Calculated properties

r2SCAN on HSE06 geometries predicts that Si on Hf's site next to interstitial Cu in monoclinic HfO2 (P21/c) (charge +2, spin 1/2, about C1 symmetry, nucleus: Hf with 7 O at 2.04 to 2.26 Å, 3.97 Å from the atom with the most spin) has a net spin on the atom (in its Voronoi cell) of 0.003 electrons.

HSE06 predicts that V_{C}–P_{Si} in 3C-SiC (F-43m) (3C polytype, charge +2, spin 1/2, about C3v symmetry, nucleus: Si with 3 C at 1.84 to 1.86 Å, 3.27 Å from the atom with the most spin, mean of 3 alike) has a net spin on the atom (in its Voronoi cell) of 0.081 electrons, a net s spin on the atom (in its PAW sphere) of 0.004 electrons, a net p spin on the atom (in its PAW sphere) of 0.022 electrons and a net d spin on the atom (in its PAW sphere) of 0.004 electrons.